1. AgCu2GaSe4 (space group Pmn21): r2SCAN dNN(Cu–Se) 2.38 Å, dNN(Ga–Se) 2.42 Å, dNN(Ag–Se) 2.58 Å
2. trigonal Ce2PoO6 (space group No. 164): r2SCAN dNN(Po–O) 2.34 Å, dNN(Ce–O) 2.35 Å
3. monoclinic Bi3GaSb2O11 (space group No. 7): r2SCAN dNN(Ga–O) 1.94 Å, dNN(Sb–O) 1.97 Å, dNN(Bi–O) 2.15 Å
4. rhombohedral Fe3Co4 (space group No. 166): r2SCAN dNN(Fe–Co) 2.43 Å, shortest Co–Co bond length 2.44 Å, shortest Fe–Fe bond length 2.45 Å
5. rhombohedral Li4Y3InS8 (space group No. 166): r2SCAN dNN(In–S) 2.67 Å, dNN(Li–S) 2.70 Å, dNN(Y–S) 2.71 Å
6. La2MnPt9 (space group P4/mmm): r2SCAN dNN(Mn–Pt) 2.74 Å, shortest Pt–Pt bond length 2.74 Å, dNN(La–Pt) 2.93 Å
7. PrPdSn (space group P-62m): r2SCAN dNN(Pd–Sn) 2.82 Å, dNN(Pr–Pd) 3.11 Å
8. rhombohedral Ca2Au5Zn12 (space group No. 166): r2SCAN shortest Zn–Zn bond length 2.60 Å, dNN(Au–Zn) 2.61 Å, shortest Au–Au bond length 2.79 Å, dNN(Ca–Au) 3.04 Å
9. Rh2ZnSn (space group Fm-3m): r2SCAN dNN(Rh–Sn) 2.69 Å, dNN(Rh–Zn) 2.69 Å
10. Er4I5 (space group C2/m): r2SCAN+rVV10 dNN(Er–I) 3.06 Å
11. triclinic C10H12N2O3S (space group No. 2): r2SCAN+rVV10 dNN(H–N) 1.03 Å, dNN(C–H) 1.08 Å, dNN(C–O) 1.23 Å, shortest C–C bond length 1.38 Å, dNN(C–N) 1.39 Å, dNN(O–S) 1.43 Å
12. Sc3IrIn2 (space group Cmmm): r2SCAN dNN(Sc–Ir) 2.72 Å, dNN(Sc–In) 2.92 Å
13. FeRuS2 (space group P-4m2): r2SCAN+rVV10 dNN(Fe–S) 2.27 Å, dNN(Ru–S) 2.27 Å
14. rhombohedral CaBi2O3(TeO3) (space group No. 146): r2SCAN dNN(Te–O) 1.95 Å, dNN(Bi–O) 2.18 Å, dNN(Ca–O) 2.37 Å
15. AuSe (space group I4/m): r2SCAN+rVV10 dNN(Au–Se) 2.49 Å
16. orthorhombic Ca2AgZn3 (space group No. 69): r2SCAN shortest Zn–Zn bond length 2.53 Å, dNN(Ag–Zn) 2.63 Å, dNN(Ca–Zn) 3.19 Å, dNN(Ca–Ag) 3.20 Å
17. triclinic C11H11AgN2O3S (space group No. 2): r2SCAN+rVV10 dNN(C–H) 1.08 Å, dNN(C–N) 1.33 Å, shortest C–C bond length 1.39 Å, dNN(O–S) 1.46 Å, dNN(Ag–N) 2.16 Å
18. triclinic Ac2UNpO8 (space group No. 2): r2SCAN dNN(Np–O) 2.10 Å, dNN(U–O) 2.11 Å, dNN(Ac–O) 2.53 Å
19. orthorhombic Y6RhPd2 (space group No. 71): r2SCAN shortest Pd–Pd bond length 2.55 Å, dNN(Y–Pd) 2.74 Å, dNN(Y–Rh) 2.90 Å
20. orthorhombic Mg2TiIr3 (space group No. 65): r2SCAN dNN(Ti–Ir) 2.62 Å, dNN(Mg–Ir) 2.66 Å
21. orthorhombic RhSbS (space group No. 31): r2SCAN dNN(Rh–S) 2.43 Å, dNN(Sb–S) 2.52 Å
22. monoclinic RbNpTiO5 (space group No. 15): r2SCAN dNN(Ti–O) 1.80 Å, dNN(Np–O) 2.08 Å, dNN(Rb–O) 2.75 Å
23. orthorhombic La3NdO4Se3 (space group No. 38): r2SCAN dNN(La–O) 2.34 Å, dNN(Nd–O) 2.36 Å, shortest Se–Se bond length 2.49 Å
24. rhombohedral YZr3Al8 (space group No. 160): r2SCAN shortest Al–Al bond length 2.65 Å, dNN(Zr–Al) 3.08 Å, dNN(Y–Al) 3.15 Å